Within PBEsol, pyrite PdSe₂ is found to have a bulk modulus of 97 GPa.
Ni₁₂Pd₃Mn (space group P4/mmm) was studied in PBEsol, where its net magnetic moment equals 0.75 μB/atom.